[PBEsol + Landauer transport] B at the Σ11 (113)[1-10] symmetric tilt grain boundary in bcc W, interstitial, 1.0 solute atoms per nm² (remark: the same calculation in r2SCAN missed its lab check on pure metals' clean boundaries; may not be converged): solute-induced increase in specific grain boundary resistance = -0.010 fΩ m², areal resistance = 1.23 fΩ m², mean electron reflection probability = 53.7 %, Landauer conductance per unit cross-sectional area = 0.4371 ×10¹⁵ S/m²
[r²SCAN] amorphous In-Ga-Zn oxide (In:Ga:Zn = 10:1:1), O atom (bonded to 3 In and 1 Zn; 3.06 Å from the defect) at interstitial H (charge +1; as a hydroxyl; nearest metals In at 2.8 Å, In at 2.9 Å, In at 2.9 Å, In at 3.0 Å and In at 3.0 Å) (remark: such values missed their lab check; a learned potential made the glass; includes a lasting rearrangement of the glass; the sign means little, as η is near 1): C_Q (e²qQ/h) of ¹⁷O = -2.84 MHz, asymmetry parameter of the nuclear quadrupole interaction = 0.90
[r²SCAN] Sc,Mo-codoped polar orthorhombic HfO2 (Pca2₁) with 12.5% Sc and 6.25% Mo on the cation sites, no applied stress, one quasirandom Hf26Sc4Mo2O64 supercell, single-domain homogeneous reversal by way of the T phase (P4_2/nmc) (remark: the same calculation in r2SCAN+rVV10 missed its lab check; the tetragonal structure is distorted; real films switch at far lower fields): ideal coercive field from the steepest point of the switching energy profile, forward = 13.8 MV/cm, intrinsic coercive field for backward switching, from the steepest slope of the energy path = 12.0 MV/cm
[PBEsol on r2SCAN geometries] PtAl2 (space group Fm-3m, No. 225), Cr incorporated on the Pt sublattice, Δμi ≤ 0 and vacancy E_f ≥ 0 as the only bounds on the rich limits, no limits from other compounds (remark: not checked against measurements): Cr impurity formation energy in the Pt-rich limit, referenced to bulk Cr = 4.33 eV, Cr impurity formation energy in the Al-rich limit, referenced to bulk Cr = 1.74 eV
[r2SCAN+rVV10 with HSE06 band edges] ZnTe (space group F-43m), interstitial Mn (remark: a lower state may be missing): q_max (stable charge states) = 2 e
[HSE06 on r2SCAN geometries] amorphous gallium-zinc oxide (2:1 Ga:Zn), O atom (bonded to 4 Ga; to 3 Ga without the defect; 3.50 Å from the defect) at an O vacancy (charge +2; the missing O was bonded to 3 Ga; nearest metals Ga at 1.9 Å, Ga at 1.9 Å, Ga at 2.1 Å, Ga at 3.2 Å and Zn at 3.5 Å) (remark: such values missed their lab check; a learned potential made the glass; includes a lasting rearrangement of the glass): C_Q (e²qQ/h) of ¹⁷O = 3.68 MHz
[ωB97M-V/SMD//B3LYP-D4] the first transition state in the aqueous cleavage of the Si-N bond of Si(OH)F2-NHSiH3 (a cluster model of silicon nitride) by HF2⁻ with NH4⁺, 3 further explicit waters, etchant at 1 mol/L, its parts already together, associative path; at this point: Si-F forms: Si-N Wiberg bond order (bond to the leaving group) = 0.81, IAO atomic charge at the Si centre = 1.97 e, net atomic charge of the leaving N from IAO population analysis = -1.20 e, Wiberg bond order of the Si–F bond being formed = 0.17
[ωB97M-V/SMD//B3LYP-D4] aqueous-phase scission of the aluminum–nitrogen bond in Al(NH2)2(NH3)-NHAl(NH2)2(NH3) (a molecular model for AlN) by the F⁻ ion, 3 additional explicit water molecules, 1 M etchant, pathway in which the metal first binds the incoming group (remark: this method missed its lab check; includes the metal's uptake of water; the metal may hold too few waters; forms with a further bridge, which can be much lower, were left out): electronic energy of the post-reaction complex with respect to the separated reactants = -232.0 kJ mol⁻¹
[PBEsol] 3-atom Bi cluster on the β-Si3N4(10-10) surface terminated by 4.5 NH2 and 4.5 NH per nm², lowest total energy among the structures sampled, no cluster-surface reaction (remark: the same calculation in r2SCAN+rVV10 missed its lab check): Eb/n relative to isolated adatoms (positive = attractive) = 1.99 eV, E_bind per atom, free-atom reference (positive = stable) = 2.13 eV
[CCSD(T)//ωB97X-D3(BJ)] gas-phase dissociative ionization e⁻ + VH(NHMe)3 → VH(NHMe)2⁺ + NHMe + 2 e⁻ (remark: not checked against measurements; some of this molecule's thresholds have a large triples correction): thermodynamic energy threshold E_thr at 0 K = 10.14 eV
[r2SCAN+rVV10//rev-vdW-DF2] splitting of surface-bound SiHCl3 into surface-bound SiCl3 and H on the Ni/Si-terminated (111) face of NiSi already carrying 1.7 CH2CHCH2 adsorbates per square nanometer, cell cross-section 1.16 nm^2 (remark: the same calculation in rev-vdW-DF2 missed its lab check on clean surfaces' barriers; any barrier to entering the layer is left out): energy of the activated complex relative to the reactant in the gas phase = -0.34 eV
[LAK with a full core hole on r2SCAN geometries] amorphous indium-zinc oxide (2:1 In:Zn), O atom (neighbours In at 2.03 Å (which has 6 O), In at 2.07 Å (6 O), In at 2.13 Å (6 O)), quenched structure 1, no defects, broadening of 1 eV, energy axis shifted so the ZnO peak matches experiment (remark: not checked against measurements; a learned potential made the glass): O K-edge XAS peak cross-section (1st of 4 peaks) = 0.96 Mb, oxygen K-edge photoabsorption cross section at peak 2 of 4 = 0.61 Mb, O K-edge XANES peak cross-section (peak 3 of 4) = 0.66 Mb, σ_peak (O K-edge, peak 4 of 4) = 0.53 Mb
[HISS] In-vacancy defect near the interface of pseudomorphically strained In0.5Ga0.5As on InP(001), distance from interface 1 into InP = 6.7 Å, 4 bonds to P (remark: one site in one model; a metastable level in HSE06; the same calculation in HSE06 missed its lab check): defect transition level (-2/-3) above EV of In0.5Ga0.5As = 0.75 eV
[RPBE//rev-vdW-DF2] OH on Si-terminated TaSi2(10-12) with 11.8 O atoms per nm² preadsorbed, cell cross-section 1.53 nm^2 (remark: the same calculation in rev-vdW-DF2 missed its lab check on clean surfaces; the surface itself rearranges; the layer rearranges into a lower form than its reference; the layer has a lower arrangement that the search missed): formation energy w.r.t. H2O(g) + H2(g) = -1.85 eV, coverage-induced change in adsorption energy from the clean surface (positive if weaker) = -1.18 eV
[ωB97X-D3(BJ)] the gas-phase ligand exchange InF3 + BBr3 → InBrF2 + BBr2F: ΔrS(298 K, 1 bar) = 15.4 J/(mol K), zero-point energy correction to the reaction enthalpy = 2.9 kJ mol⁻¹
[HSE06 on r2SCAN+rVV10 geometries] Y,Mo-codoped polar orthorhombic ZrO2 (Pca2₁) with 6.25% Y and 3.12% Mo on the cation sites, zero pressure, one Zr29Y2MoO64 SQS (remark: not checked against measurements): calculated E_gap (counting any defect levels) = 3.21 eV
[optB88-vdW//rev-vdW-DF2] the reaction CHCC* → CH* + C2* on Al-terminated D023-ZrAl3(110) (remark: the same calculation in rev-vdW-DF2 missed its lab check): activation energy (Ea) relative to the adsorbed reactant state = 1.51 eV
[HSE06 on r2SCAN+rVV10 geometries] Y,V-codoped polar orthorhombic HfO2 (Pca2₁) with 6.25% Y and 6.25% V on the cation sites, no applied stress, one quasirandom Hf28Y2V2O64 supercell, single-domain homogeneous reversal by way of the T phase (P4_2/nmc) (remark: not checked against measurements; the tetragonal structure is distorted): ferroelectric switching barrier = 17.1 meV per formula unit
[transition-state theory with Eckart tunneling on ωB97M-V//ωB97X-D3(BJ)] gas-phase abstraction reaction of Br atoms with AlH(CH3)2 to give AlH(CH2)(CH3) and HBr (remark: the pair may be trapped as a complex): log₁₀[k∞(100 °C)/(cm³ molec⁻¹ s⁻¹)] = -16.7, log₁₀[k∞(200 °C)/(cm³ molec⁻¹ s⁻¹)] = -15.5, log₁₀[k∞(300 °C)/(cm³ molec⁻¹ s⁻¹)] = -14.6, log₁₀[k∞(400 °C)/(cm³ molec⁻¹ s⁻¹)] = -13.9
[rev-vdW-DF2] Mo(N(CH3)2)4 adsorbed on Si-precovered Mo(321) (5.4 Si/nm²), cell cross-section 1.67 nm^2: length of the longest Mo-N bond within the adsorbed species = 1.95 Å, length of the longest C-N bond within the adsorbed species = 1.46 Å, C–H bond length in the adsorbate = 1.14 Å
[RPBE//rev-vdW-DF2] transfer of the cyclic CH2CHCHCHCHCH ligand from adsorbed Ru(cyclo[CH2CHCHCHCHCH])(CO)3 to the Ru(10-11) surface, giving Ru(CO)3* and cyclo[CH2CHCHCHCHCH]* (remark: this method puts whole depositions too far uphill; an adsorbate's ring lies on the surface, and has nearly left its metal; a ligand is bound by another atom than usual): ΔE_rxn (species adsorbed separately) = -0.15 eV
[r²SCAN] amorphous multicomponent oxide with In, Ga and Zn cations in a mole ratio of 5:1:3, O atom (bonded to 2 In and 2 Zn; 2.92 Å from the defect) at interstitial H (charge -1; as H on metal; nearest metals In at 1.8 Å, In at 1.9 Å, Zn at 2.8 Å, Ga at 2.9 Å and Zn at 3.2 Å) (remark: not checked against measurements; a learned potential made the glass; usually not the lowest form at this charge; without the cell's charged background, about 0.2 eV higher per unit of positive charge; with the core hole its sign may differ): initial-state O 1s binding energy relative to the average for oxygen in the defect-free film = 0.07 eV, change in the atom's initial-state O 1s binding energy on introducing the defect = 0.20 eV
[DD-RSH-CAM] Zn4SeS3 (space group P-43m, No. 215), interstitial Li atom, ordered alloy: shortest Li–S bond length, q = +1 = 2.33 Å
[PBEsol with a finer k-mesh on r2SCAN+rVV10 geometries] a shorted capacitor of polar (Pca21) Hf0.5Zr0.5O2 (001) between W(110) electrodes, 8 cation planes thick, ordered alloy, bcc W strained to fit the film, abrupt single-domain model, polarization counted from cubic fluorite, with Mo in place of the metal of the electrode's first plane at its top interface, at the bottom electrode (remark: the same calculation in r2SCAN+rVV10 missed its lab check; includes any change in the interface's bonding): change in electron barrier height on polarisation reversal (pointing away from the electrode minus towards it) = -0.47 eV